Computed values

crystal; symmetry; case; functional; result
K3Cu3P2; R-3m; (0001) surface; r²SCAN+rVV10; surface formation energy 0.40 J m⁻²
tetragonal ordered Ta0.5Nb0.5Ir3; P4/mmm; -; r2SCAN; "mass per unit volume 20.01 g/cm³; decomposition energy (negative if stable) 5 meV/atom; cohesive energy 7.83 eV atom⁻¹; density of states at the Fermi energy 0.30 per eV per atom"
monoclinic lanthanum silver oxide (La3AgO5); P21/m; -; r2SCAN; heat of formation -3.08 eV atom⁻¹
monoclinic silver magnesium fluoride (AgMg2F6); C2/m; -; r2SCAN; atomic volume 12.1 Å³ per atom
rhombohedral chromium vanadium oxide (CrVO3); R3c; -; r²SCAN+U; atomic volume 9.9 Å³ per atom
monoclinic vanadium beryllium phosphide (V2BeP); P21/m; -; PBEsol+DMFT at 600 K with a fixed double counting, paramagnetic; "DMFT spectral gap in the paramagnetic state 0.0 eV; effective mass enhancement from dynamical mean-field theory 1.30; Sommerfeld constant per formula unit calculated within DMFT 7.9 mJ/(mol K²); largest equal-time local moment along one axis in DMFT 1.88 μ_B; DMFT long-time local moment along one axis in the paramagnetic state, maximum over sites 0.20 μ_B"
rhombohedral hafnium titanium nitride (HfTi2N4); R-3m; -; r2SCAN; atomic volume 13.7 Å³ per atom
V3PdSb3; C2; -; r²SCAN+rVV10; atomic volume 18.6 Å³ per atom
triclinic cesium bismuth selenide (CsBiSe3); P1; without spin polarization; r2SCAN; atomic volume 37.4 Å³ per atom
K8Pb2O7(O2); P1; (110) surface; r2SCAN; surface formation energy 0.37 J m⁻²
calcium ferrite-type NaV2O4; -; -; r2SCAN; net magnetic moment μ 0.43 μ_B/atom
tetragonal ordered Sn0.6Ge0.4; I-4; -; r2SCAN; atomic volume 30.0 Å³ per atom
monoclinic terbium zirconium vanadium oxide (TbZrVO6); P2/c; without spin polarization; r2SCAN; atomic volume 13.7 Å³ per atom
BaGe2O4; P21/c; -; r2SCAN; "mass per unit volume 4.37 g/cm³; decomposition energy (negative if stable) 64 meV/atom; cohesive energy 5.15 eV atom⁻¹"
NpPd2Sb; P21/c; -; r²SCAN+rVV10; net magnetic moment μ 1.01 μ_B/atom
trigonal Si16C16HCl; P3m1; -; r2SCAN; atomic volume 10.7 Å³ per atom